DFT results

cubic ZnPtHfMg [F-43m, No. 216] ((001)-plane biaxial strain: +1.5%) was studied in optB86b-vdW, where its volume equals 17.0 Å³/atom. Within rev-vdW-DF2, tetragonal CuZnO2 [P4/mmm, No. 123] is found to have a volume of 9.7 Å³/atom. tetragonal AlZrSe [P4/nmm, No. 129] was studied in SCAN+rVV10, where its volume equals 19.7 Å³/atom. Within N12, monoclinic Be2Si2P3Sb [C2, No. 5] is found to have a volume of 17.6 Å³/atom. CsSbCl6 [R-3] (+2.4% biaxial strain in the (0001) plane) was studied in r2SCAN, where its volume equals 32.1 Å³/atom. ScZrRuPt [F-43m] (+1% biaxial strain in the (001) plane) was studied in MS2, where its volume equals 17.3 Å³/atom. trigonal Ag2CaBaAs2 [P-3m1, No. 164] ((11-20)-plane biaxial strain: -2%) was studied in revPBE0+SOC, where its volume equals 24.8 Å³/atom. cubic Mn4TiNb [F-43m, No. 216] was studied in mBEEF (remark: doubtful), where its volume equals 13.3 Å³/atom.